{"formula": "CH2C(O)CHC(CH)O on Co(0001)", "xc": "rev-vdW-DF2", "shortest C-Co distance (adsorbate C, surface Co) [Å]": 1.91, "shortest O-Co distance (adsorbate O, surface Co) [Å]": 1.97, "longest C–C bond in the adsorbed species [Å]": 1.47, "intra-adsorbate C–O bond length [Å]": 1.35}